Formula  Symmetry  Theory  Result
BaAgAu2In intermetallic  I-4m2, no. 119  DFT (r2SCAN)  free-carrier plasma energy without interband screening 4.90 eV; minimum unscreened ħω_p over polarizations 4.33 eV; plasmonic quality factor −ε1/ε2 at 633 nm 1.1; solar absorptance of an opaque sample 33 %; visible light transmission (VLT) through a 10 nm film 40 %; width of the hyperbolic region 0.00 eV
Na3TmBi2Se6  C2/m  r2SCAN+rVV10  hole eff. mass (4° from a) 0.28 m_0; hole effective mass along [010] 0.81 m_0; hole eff. mass (4° from ab-plane normal) 1.5 m_0
sodium cerium vanadium selenide Na3CeV2Se6  C2/m, no. 12  DFT (r2SCAN)  per-atom electron population of the occupied Ce(5d) states 2.1; per-atom electron population of the occupied Ce(4f) states 1.1; occupied Ce 4f band centre relative to EF -0.93 eV; per-atom electron population of the occupied V(3d) states 3.6; occupied V 3d band centre relative to EF -1.39 eV; per-atom electron population of the occupied Se(4p) states 4.8
bismuth aluminum ruthenium oxide BiAlRuO6  P4_2nm, no. 102  DFT (r2SCAN)  bismuth electric field gradient (Vzz) 17.2 ×10²¹ V/m²; EFG asymmetry parameter η at the Bi site 0.02; unsigned quadrupole coupling constant (QCC) of Bi 176 MHz; highest Bi NQR frequency 29.3 MHz; aluminum electric field gradient (Vzz) -1.16 ×10²¹ V/m²; EFG asymmetry parameter η at the Al site 0.21
yttrium nickel phosphide Y2Ni8P  Amm2, no. 38  DFT (r2SCAN)  Y 4d partial density of states at the Fermi level per eV per Y atom 0.32; Ni 3d partial density of states at the Fermi level per eV per Ni atom 0.70; P 3p partial density of states at the Fermi level per eV per P atom 0.33
potassium plutonium vanadium oxide KPuVO5  C2/c, no. 15  DFT (r2SCAN)  ΔHf -2.88 eV per atom
Ag3NbCl8  C222  r2SCAN+SOC  r2SCAN band gap with spin-orbit coupling 1.21 eV
strontium iron nitride Sr2FeN2  C2/m, no. 12  DFT (r2SCAN)  per-atom electron population of the occupied Fe(3d) states 6.4; centroid of the occupied Fe 3d PDOS (E_VBM = 0) -3.02 eV; per-atom electron population of the occupied N(2p) states 4.6; centroid of the occupied N 2p PDOS (E_VBM = 0) -2.90 eV
InIrSe3  R-3  r2SCAN+rVV10  electron DOS mass mde 0.15 m_0; 300 K effective density of conduction-band states NC 1.4e+18 cm^-3; E_CB2 − E_CB1 1.71 eV; mh* 1.0 m_0; m*_DOS,h 3.5 m_0; valence-band effective DOS at 300 K 1.7e+20 cm^-3
Rh3Zn2Al intermetallic  Cmmm, no. 65  DFT (r2SCAN)  plasma energy 6.08 eV; rms Fermi velocity ⟨v_F²⟩^(1/2) 7.59 ×10⁵ m/s; resistivity–mean free path product (ρλ) 10.4 ×10⁻¹⁶ Ω m²; minimum unscreened plasma frequency 5.95 eV; maximum plasma frequency 6.34 eV; best-axis ρλ 9.77 ×10⁻¹⁶ Ω m²
lead zirconium titanium oxide Pb2ZrTiO6  P4mm, no. 99  r2SCAN shifted to the HSE06 gap  direct absorption edge (α = 1 μm⁻¹) 3.96 eV; computed absorption onset relative to the band gap 0.49 eV; direct absorption edge (α = 10 μm⁻¹) 4.45 eV; α at 589 nm (direct transitions only) 0.00 per μm; ideal solar cell efficiency η (thickness L = 0.5 μm, direct absorption) 0.0 %
Ca2UPuP4  P2/m  DFT (r2SCAN)  abs(m_spin) on U (SOC) 1.52 Bohr magnetons; abs(m_spin) on Pu (SOC) 4.26 Bohr magnetons; net spin moment with SOC 5.74 μB per formula unit
YbPtAl intermetallic  Pnma, no. 62  DFT (r2SCAN)  colour parameter L* 78; redness (a*) 7; b* (CIELAB color) 0.00; C* value in CIELAB color space 7
strontium protactinium plutonium oxide SrPa2PuO8  I-4m2, no. 119  DFT (r2SCAN)  electron DOS mass mde 3.3 m_0; 300 K effective density of conduction-band states NC 1.5e+20 cm^-3; separation between the lowest conduction band and the next one of the same spin 0.05 eV; absolute energy difference between the majority- and minority-spin conduction band edges 0.75 eV; mh* 2.4 m_0; m*_DOS,h 2.7 m_0
cesium rubidium plutonium bromide CsRb2PuBr6  P2_1/c, no. 14  r2SCAN+U  average QTAIM atomic volume of Cs 40.0 Å3; average QTAIM atomic volume of Rb 30.5 Å3; average QTAIM atomic volume of Pu 21.6 Å3; average QTAIM atomic volume of Br 45.7 Å3
C12H10ClNO2Ru  P-1, no. 2  r2SCAN+rVV10  ΔE(VB1–VB2) 0.00 eV
Mg2AlSbO6  R3, no. 146  DFT (r2SCAN)  mean net atomic charge of Mg from Bader analysis 1.76 e; mean net atomic charge of Al from Bader analysis 2.60 e; mean net atomic charge of Sb from Bader analysis 3.05 e; mean net atomic charge of O from Bader analysis -1.53 e
Y6AsTe3Se2  C2/m, no. 12  r2SCAN+rVV10  electronic DOS at the Fermi energy 0.36 per eV per atom
cesium gold bromide Cs3Au2Br11  P2_1/c, no. 14  r2SCAN+rVV10 shifted to the HSE06 gap  static refractive index n(0) 2.15; ε∞ 4.61; index of refraction at 589 nm 2.43; optical anisotropy Δn in the long-wavelength limit 0.125; birefringence at 589 nm 0.137; direct absorption edge (α = 1 μm⁻¹) 2.30 eV
PuAl3 intermetallic  R-3m, no. 166  DFT (r2SCAN)  abs(m_spin) on Pu (SOC) 4.68 Bohr magnetons
niobium molybdenum sulfide NbMoS4  Pm, no. 6  r2SCAN+rVV10  atomic volume 18.7 Å^3/atom
gold zirconium sulfide AuZr2S4  Fd-3m, no. 227  DFT (r2SCAN)  average QTAIM atomic volume of Au 24.6 Å3; average QTAIM atomic volume of Zr 13.1 Å3; average QTAIM atomic volume of S 25.3 Å3
Ba3CuZn3  C2/m  DFT (r2SCAN)  atomic volume 30.8 Å^3/atom
barium plutonium chloride BaPuCl6  R-3, no. 148  r2SCAN+rVV10  Pu magnetic moment 3.85 Bohr magnetons